Simulation summary

* an O vacancy in amorphous InGaZnO4 of low density (5.53 g/cm³), 168-atom sample no. 2, Fermi level at the conduction band minimum, against ½O2: DD-PBE0 (remark: a learned potential made the glass; not checked against measurements) E_form,min + E_mig (long-range), charge +2 5.09 eV
* amorphous SiO2 with 4.1 OH per 100 Å² of surface, reaction MoOF4 → MoOF3* + F* at a full inhibitor layer of bis(dimethylamino)dimethylsilane (bound by SiMe2(NMe2)2 + H* → SiC4H12N* + C2H7N; 2.1 per nm²), 1.45 nm² cell: HSE06-D3(BJ)//r²SCAN+rVV10 (remark: not checked against measurements; from a constrained structure, not a true saddle; one patch of a glass that a learned potential made; the slab has a lower form) apparent barrier (transition state vs. separated reactants) 0.79 eV, Ea from the adsorbed state 1.76 eV, transition-state destabilization by the inhibitor (positive if raised), inhibited minus uninhibited surface at their respective best sites 0.95 eV